| crystal | space group | system | method | result |
|---|---|---|---|---|
| Cu5Zn6 | Immm | - | PET-OMAD-S (machine-learned potential) | bulk modulus B0 115 GPa |
| monoclinic Mg2N3Ta | C2/m | zirconium atom occupying a tantalum lattice site (Zr_{Ta}), substitution level 1/6 | r²SCAN+D3(BJ)-ATM | energy of substitution 0.8 eV |
| orthorhombic Au2Mg3Zr | Pmc21 | - | GGA-PBEsol | length of lattice vector a 4.600 Å; length of lattice vector b 8.449 Å; lattice constant c 5.825 Å; theoretical density 8.187 g/cm3; average distance from each atom to its closest neighbor 2.786 Å; shortest interatomic distance 2.716 Å |
| Sc2BiS | R-3m | Se substituting for S, 1 in 7 | HSE | energy of substitution 0.3 eV |
| tetragonal AgCu3Pt8 | P-4m2 | - | GGA-PBEsol | highest Γ-point phonon frequency of the simulation cell 296.9 1/cm |
| Ba3Pd2Ge4 | C2/m | (110) surface, 7.9 Å film | HSE | calculated energy gap 0.0 eV |
| tetragonal SbTeU | P4/nmm | neutral antimony vacancy (V_{Sb}), 24-atom cell, μi = μi(pure element) | GGA-PBEsol | energy of formation 1.5 eV |
| trigonal CoRu5 | P-3m1 | - | r²SCAN | DOS near EF (about ±0.4 eV) 0.858 states/eV per atom; spin polarization around the Fermi energy -8.03 %; largest on-site spin moment 1.611 μB |
| tetragonal Ir9PdW2 | P4/mmm | nickel atom occupying a palladium lattice site (Ni_{Pd}), substitution level 1/4 | r²SCAN | DOS near EF (about ±0.4 eV) 0.640 states/eV per atom |
| Ni2SiZr | - | thin film exposing the (10-10) face, thickness ≈ 10 Å, indices referred to the ordered cell, Pt substituted for the outermost Ni | r²SCAN | DOS near EF (about ±0.2 eV) 0.632 states/eV per atom |
| orthorhombic zinc nitride fluoride (Zn2NF) | Fddd | - | HSE | V/N 11 Å3/atom |
| cubic Al2Pd(110) surface | Fm-3m | film thickness 6.2 Å | r²SCAN | E_surf 1.4 J/m^2 |